First-principles data

Within ωB97M-V//PBE0-D3(BJ), the gas-phase reaction PH3 + NH3 → PH2(NH2) + H2 (remark: not checked against measurements) is found to have a ΔrH(298 K) of 38.4 kJ mol⁻¹, a free energy change ΔG for the reaction at 298 K, 1 bar of 42 kJ mol⁻¹, a free energy change ΔG for the reaction at 500 K, 1 bar of 44 kJ mol⁻¹ and a free energy change ΔG for the reaction at 700 K, 1 bar of 45 kJ mol⁻¹.
Within ωB97M-V//ωB97X-D3(BJ), the gas-phase reaction Si(CH3)2(N(CH3)2)2 + cyclo[OSiH2OSiH2OSiH2] → Si(CH3)2(N(CH3)2)(OSiH2OSiH2OSiH2N(CH3)2) (second reactant: a molecular model of a siloxane ring of three Si; surface modeled: silica) (remark: not checked against measurements) is found to have a reaction enthalpy ΔH_r (298 K) of -55.4 kJ mol⁻¹, a reaction Gibbs energy Δ_rG at 100 °C and 1 bar of 7.5 kJ mol⁻¹, a reaction Gibbs energy Δ_rG at 200 °C and 1 bar of 24.9 kJ mol⁻¹, a reaction Gibbs energy Δ_rG at 300 °C and 1 bar of 42.2 kJ mol⁻¹ and a reaction Gibbs energy Δ_rG at 400 °C and 1 bar of 59.4 kJ mol⁻¹.
Within CCSD(T)//PBE0-D3(BJ), the gas-phase reaction SiH3(OEt) → SiH4 + MeCHO (remark: not checked against measurements) is found to have a ΔrH(298 K) of 146.9 kJ mol⁻¹.
Within CCSD(T)//ωB97X-D3(BJ), the gas-phase formation of Ni(CH2CHCH2)(CH3O) and CH3CHCH2 from Ni(CH2CHCH2)2 and CH3OH by protonolysis (remark: the same calculation in ωB97M-V missed its lab check on transition metals' reaction enthalpies; a large T1 diagnostic) is found to have a reaction enthalpy ΔH_r (298 K) of 63.1 kJ mol⁻¹.
the gas-phase ligand exchange CuCl + AlH(CH3)2 → CuH + Al(CH3)2Cl was studied in CCSD(T)//ωB97X-D3(BJ) (remark: not checked against measurements), where its reaction enthalpy ΔH_r (298 K) equals -53.8 kJ mol⁻¹.
the gas-phase reaction TaHBr4 → TaBr3 + HBr was studied in r2SCAN-D4//PBE0-D3(BJ) (remark: not checked against measurements; a ground state's spin is unsure), where its ΔrH(298 K) equals 255.8 kJ mol⁻¹.
Within r2SCAN-D4//PBE0-D3(BJ), the gas-phase reaction Zn(OEt)2 + H2S → Zn(OEt)(SH) + EtOH (remark: not checked against measurements) is found to have a ΔrH(298 K) of -56.1 kJ mol⁻¹.
Within r2SCAN-D4//ωB97X-D3(BJ), the gas-phase reaction WF6 + Si(O)(OSiH3)2 → W(OSiF(OSiH3)2)F5 (second reactant: a molecular model of a silanone, which is an Si=O; surface modeled: silica) (remark: not checked against measurements) is found to have a reaction enthalpy ΔH_r (298 K) of -339.9 kJ mol⁻¹.
the gas-phase reaction CH3C(CH3)O → CH3C(CH2)O + H was studied in rev-vdW-DF2//PBE0-D3(BJ) (remark: not checked against measurements), where its heat of reaction, ΔH, at 298 K equals 396.4 kJ mol⁻¹.
Within PBE0-D3(BJ)//ωB97X-D3(BJ), the gas-phase protolysis Cu(Me-amd) + HI → CuI + HMe-amd (HMe-amd: N,N'-dimethylacetamidine, Me-amd: N,N'-dimethylacetamidinate) (remark: the same calculation in ωB97M-V missed its lab check on transition metals' reaction enthalpies) is found to have a reaction enthalpy ΔH_r (298 K) of -122.9 kJ mol⁻¹.
Within r2SCAN-D4//PBE0-D3(BJ), the gas-phase reaction Si(CH3)3(OH) → Si(CH3)2(OH) + CH3 (remark: not checked against measurements) is found to have a heat of reaction, ΔH, at 298 K of 360.0 kJ mol⁻¹.
the gas-phase reaction Pt(PF3)4 → Pt(PF3)3 + PF3 was studied in r2SCAN+rVV10//PBE0-D3(BJ) (remark: not checked against measurements), where its heat of reaction, ΔH, at 298 K equals 129.5 kJ mol⁻¹.
the gas-phase oxidative addition NiCl2 + Si2H6 → Ni(SiH3)2Cl2 was studied in PBE0-D3(BJ)//ωB97X-D3(BJ) (remark: the same calculation in ωB97M-V missed its lab check on transition metals' reaction enthalpies), where its reaction enthalpy ΔH_r (298 K) equals -15.9 kJ mol⁻¹.
Within r2SCAN+rVV10//PBE0-D3(BJ), the gas-phase reaction NHNH → H2 + N2 (remark: not checked against measurements) is found to have a heat of reaction, ΔH, at 298 K of -180.3 kJ mol⁻¹.
the gas-phase formation of ScCl2I and HCl from ScCl3 and HI by protonolysis was studied in r2SCAN-D4//ωB97X-D3(BJ) (remark: the same calculation in ωB97M-V missed its lab check on transition metals' reaction enthalpies), where its reaction enthalpy ΔH_r (298 K) equals 11.3 kJ mol⁻¹.
the gas-phase reaction Si(nPr)Cl3 + NH3 → SiCl3(NH2) + C3H8 was studied in ωB97M(2)//PBE0-D3(BJ), where its ΔrH(298 K) equals -50.9 kJ mol⁻¹.
Within CCSD(T)//ωB97X-D3(BJ), the gas-phase silylation Ir(CH2CHCHCH2)Cp + SiH4 → Ir(CH2CHCHCH2)(SiH3) + CpH (remark: not checked against measurements) is found to have a reaction enthalpy ΔH_r (298 K) of 208.7 kJ mol⁻¹.
the gas-phase formation of SiHCl2SiHCl2 and HCl from SiHCl3 and SiH2Cl2 by silylation was studied in PBE0-D3(BJ)//ωB97X-D3(BJ) (remark: not checked against measurements), where its reaction enthalpy ΔH_r (298 K) equals 88.6 kJ mol⁻¹.
the gas-phase silylation RuCp2 + SiH4 → Ru(SiH3)Cp + CpH was studied in ωB97M-V//ωB97X-D3(BJ) (remark: not checked against measurements), where its reaction enthalpy ΔH_r (298 K) equals 328.9 kJ mol⁻¹, its reaction Gibbs energy Δ_rG at 100 °C and 1 bar equals 299.8 kJ mol⁻¹, its reaction Gibbs energy Δ_rG at 200 °C and 1 bar equals 292.2 kJ mol⁻¹, its reaction Gibbs energy Δ_rG at 300 °C and 1 bar equals 284.5 kJ mol⁻¹ and its reaction Gibbs energy Δ_rG at 400 °C and 1 bar equals 276.9 kJ mol⁻¹.
the gas-phase reaction SiH2Cl2 + NH3 → SiHCl2(NH2) + H2 was studied in CCSD(T)//PBE0-D3(BJ), where its ΔrH(298 K) equals -59.3 kJ mol⁻¹.
Within ωB97M-V//ωB97X-D3(BJ), the gas-phase addition Mo((CH3)3CN)2(N(CH3)2)2 + H2 → MoH((CH3)3CNH)((CH3)3CN)(N(CH3)2)2 (remark: not checked against measurements) is found to have a reaction enthalpy ΔH_r (298 K) of 24.6 kJ mol⁻¹, a reaction Gibbs energy Δ_rG at 100 °C and 1 bar of 80.9 kJ mol⁻¹, a reaction Gibbs energy Δ_rG at 200 °C and 1 bar of 95.4 kJ mol⁻¹, a reaction Gibbs energy Δ_rG at 300 °C and 1 bar of 110.0 kJ mol⁻¹ and a reaction Gibbs energy Δ_rG at 400 °C and 1 bar of 124.5 kJ mol⁻¹.
Within CCSD(T)//PBE0-D3(BJ), the gas-phase reaction CH2CHNCH2 → CH2CNCH2 + H (remark: not checked against measurements) is found to have a heat of reaction, ΔH, at 298 K of 412.2 kJ mol⁻¹.
the gas-phase reaction SbH2(NEtMe) → SbH3 + MeN=CHMe was studied in ωB97M-V//PBE0-D3(BJ) (remark: not checked against measurements), where its ΔrH(298 K) equals 51.0 kJ mol⁻¹, its free energy change ΔG for the reaction at 298 K, 1 bar equals 5 kJ mol⁻¹, its free energy change ΔG for the reaction at 500 K, 1 bar equals -27 kJ mol⁻¹ and its free energy change ΔG for the reaction at 700 K, 1 bar equals -58 kJ mol⁻¹.
Within ωB97M-V//PBE0-D3(BJ), the gas-phase reaction Al(hfac)(CH3)2 → Al(hfac)(CH3) + CH3 (hfac: hexafluoroacetylacetonate) (remark: not checked against measurements) is found to have a heat of reaction, ΔH, at 298 K of 257.5 kJ mol⁻¹.